* ScF3(100) at its sixfold site, reaction Sc* + 3 F* + 3 SiCl4(g) → Sc vacancy + ScCl3(g) + 3 SiFCl3(g) at a top Sc atom (originally bonded to 6 F), 1.62 nm² cell: HSE06-D3(BJ)//r2SCAN+rVV10 (remark: r2SCAN+rVV10 missed its lab check on which materials etch; includes a rearrangement of the surface; the vacancy's form may be peculiar to r2SCAN+rVV10) overall reaction energy per atom removed 4.00 eV
* the aqueous cleavage of the Si-Si bond of SiH2(OH)-Si(SiH3)2GeH3 (a cluster model of SiGe) by water, 3 further explicit waters, in pure water, direct path with no adduct: LC-ωPBE-D3(BJ)/SMD//B3LYP-D4 (remark: this method missed its lab check) ΔGRC relative to isolated reactants (T = 25 °C) 15.0 kJ/mol, Gibbs energy change ΔG at 25 °C on going from the separate reactants to the first transition state (in which Si–O forms, Si–Si breaks and H is transferred) 88.9 kJ/mol, free energy at 25 °C of the bond-cleaved intermediate with a new group on the centre, relative to the isolated reactants 69.2 kJ/mol, free energy of the hydrogen-transfer transition state TS2 with respect to the isolated reactants at 25 °C 65.2 kJ/mol, Gibbs energy ΔG of the post-reactive complex relative to the reactants at infinite separation (25 °C) -64.9 kJ/mol
* non-crystalline Si₃N₄ with 4.3 surface NH₂ and 4.3 surface NH per square nanometer, reaction [C5HF6O2]* + Ru(tmm)(CO)3 → [C5HF6O2]Ru(tmm)(CO)2* + CO (Ru(tmm)(CO)3 = tricarbonyl(trimethylenemethane)ruthenium) at a full inhibitor layer of hexafluoroacetylacetone (enol) (bound by Hhfac + NH2* → C5HO2F6* + NH3; 1.7 per nm²), less one molecule per cell,, in-plane cell area 1.16 nm², pressure of the gas 10 Pa: transition-state theory on r2SCAN+rVV10 (remark: not checked against measurements; its edge-sharing tetrahedra may be unusually reactive; one patch of a glass that a learned potential made; the slab has a lower form; with estimated vibrations) log10 of the site-normalized net reaction rate in s⁻¹ at 150 °C, with competing channels neglected -15.6, log10 of the site-normalized net reaction rate in s⁻¹ at 250 °C, with competing channels neglected -12.8, log10 of the site-normalized net reaction rate in s⁻¹ at 350 °C, with competing channels neglected -10.8
* gaseous RhH(CO)3, name: tricarbonylhydridorhodium: ωB97M-V//ωB97X-D3(BJ) C 2p contribution to the orbital occupied by the extra electron at the optimized anion geometry 33 %, Rh 4d contribution to the orbital occupied by the extra electron at the optimized anion geometry 22 %, H 1s contribution to the orbital occupied by the extra electron at the optimized anion geometry 20 %, O 2p contribution to the orbital occupied by the extra electron at the optimized anion geometry 13 %, Rh 5s contribution to the orbital occupied by the extra electron at the optimized anion geometry 4 %, fraction of the excess-electron orbital not spanned by the occupied free-atom shells at the anion equilibrium geometry 6 %
* amorphous SiO₂ with 4.1 OH per nm² plus the O-MoOF₃* groups left by O-H* + MoOF₄ → O-MoOF₃* + HF, reaction MoOF3* + H2 → MoHF3(OH)*, supercell area of 1.45 nm²: r2SCAN+rVV10 (remark: one patch of a glass that a learned potential made; the slab has a lower form) dTS(H–O) of the bond formed in the reaction 1.23 angstrom, dTS(Mo–H) of the bond formed in the reaction 1.84 angstrom, interatomic H–H distance at the TS for a bond that breaks 1.04 angstrom, lower bound on ν_imag of the transition state 1623 cm^-1
* the gas-phase ligand exchange NiCp2 + AlH3 → NiHCp + AlH2Cp: PBE0-D3(BJ)//ωB97X-D3(BJ) (remark: not checked against measurements) molar reaction enthalpy ΔrH at T = 298 K 77.7 kJ/mol
* (111) surface of silicon with every outermost atom terminated by a single hydrogen atom, etch step (*Si)3SiBr + Br2(g) → (*Si)2SiBr2 + *SiBr (Br2 breaking the Si-Si back bond), in-plane cell area of 1.15 nm²: HSE06-D3(BJ)//r2SCAN+rVV10 (remark: not checked against measurements; a ligand bridges two atoms, which the equation doesn't show; other bonds change too) energy of the product state with respect to the non-interacting reactants 0.95 eV
* the reaction CH2CHCO* + O* → CHCHCO* + OH* on Ru(0001): rev-vdW-DF2 r(C···H) of the scissile bond in the transition structure 1.54 angstrom, H-O separation at the saddle point for the nascent bond 1.31 angstrom, abs(ν_imag) at the TS, rigid slab 1615 cm^-1, Bader charge on the adsorbate in the transition state (net) -1.49 e, zero-point energy correction to the forward activation energy -0.13 eV
* amorphous In-Ga-Zn oxide (In:Ga:Zn = 1:1:4), Zn atom (bonded to 4 O; 3.63 Å from the defect) at an O vacancy holding one H (charge -1; as H on metal; the missing O was bonded to 4 Zn; nearest metals Zn at 1.1 Å, Zn at 1.6 Å, Zn at 2.2 Å, Zn at 3.2 Å and Zn at 3.3 Å): LAK on r2SCAN geometries (remark: such values missed their lab check; a learned potential made the glass; metals trap two of the electrons, and in HSE06 such forms are almost never as stable as charge +1; includes a lasting rearrangement of the glass) C_Q(⁶⁷Zn) -20.8 MHz
* a-InGaZnO (In:Ga:Zn = 5:1:6), O atom (bonded to 1 In and 3 Zn at 1.92 to 2.12 Å), sample 4, generated by quenching, no defect introduced: LAK on r2SCAN geometries (remark: such values missed their lab check; a learned potential made the glass) ¹⁷O quadrupole coupling constant (C_Q) -2.27 MHz
* bare W(110) versus amorphous SiO2 with 4.1 OH per nm², initial uptake of tetrakis(ethylmethylamido)hafnium after the inhibitor (dimethylamino)trimethylsilane (100 Pa; a full layer wherever it stays), precursor at 10 Pa: transition-state theory on optB88-vdW//r2SCAN+rVV10 (no better than guessing on published processes) (remark: r2SCAN+rVV10 missed its lab check on sticking probabilities; first steps on ideal surfaces, not a film's selectivity; one patch of a glass that a learned potential made; the slab has a lower form; this approach missed its lab check on selectivity; uptake on SiO2 may be too high; uptake on W(110) may be too high) log10(R_W(110)/R_SiO₂) for uptake at 150 °C 8.2, log10(R_W(110)/R_SiO₂) for uptake at 250 °C 6.7
* pristine (101̄0) facet of AlN, recoil ejection of N from the surface, kick 25° from the outward normal at a random open azimuth to the N atom, which has 3 N-Al bonds to the surface and is outermost, 0.93 nm² cell at 0 K, one trajectory after a recoil of 10.47 eV: r2SCAN molecular dynamics normal kinetic energy of the N atom at 5.4 fs 7.20 eV, normal kinetic energy of the N atom at 10.84 fs 4.54 eV, normal kinetic energy of the N atom at 18.17 fs 2.40 eV, normal kinetic energy of the N atom at 27.54 fs 1.59 eV, normal kinetic energy of the N atom at 38.91 fs 1.08 eV, normal kinetic energy of the N atom at 54.6 fs 0.81 eV
* diffusion of the O vacancy along the (100) twin boundary in monoclinic HfO2, charge state of the defect: +2: DFT-PBEsol (remark: not checked against measurements; no finite-size charge correction) migration energy along [010] 0.93 eV, migration energy along [001] 0.77 eV, lowest-direction migration energy relative to bulk 0.00 eV
* hydroxylated rutile SnO2(110), with 4.7 terminal OH and 4.7 bridging OH per nm², after replacing 7.0 OH per nm² by Cl, reaction OH(surface) + 1/2 Cl2(g) → Cl(surface) + 1/2 O2(g) + 1/2 H2(g), cell area 1.29 nm²: rev-vdW-DF2//r2SCAN+rVV10 (remark: not checked against measurements; sensitive to the slab's thickness) mean ΔE_rxn from zero up to this coverage 1.45 eV
* Ge(100)-(2×1) with 0.5 ML OH and 0.5 ML H, one of each per dimer, every OH on the same side of the dimer row, reaction O-H* + GaMe3 → O-GaMe2* + CH4 (first ligand exchange), surface supercell of 1.28 nm²: transition-state theory on RPBE//r2SCAN+rVV10 (remark: r2SCAN+rVV10 missed its lab check on barriers) log10 of the reaction rate per free site in s⁻¹ from the gas at 1 Torr and 100 °C -12.8, log10 of the reaction rate per free site in s⁻¹ from the gas at 1 Torr and 200 °C -10.2, log10 of the reaction rate per free site in s⁻¹ from the gas at 1 Torr and 300 °C -8.4, log10 of the reaction rate per free site in s⁻¹ from the gas at 1 Torr and 400 °C -7.2
* perovskite BaZrO3, (111) film at -2% biaxial strain, space group P-1, pseudocubic axes a ≤ b ≤ c: DFT-PBEsol (remark: not checked against measurements) unit-cell dimension a 4.135 angstrom, lattice parameter b 4.147 angstrom, unit-cell dimension c 4.152 angstrom, volume per formula unit 71.15 Å^3, average cation–anion–cation bond angle between linked octahedra 169.4 °, maximum lattice angle deviation from 90° 1.5 °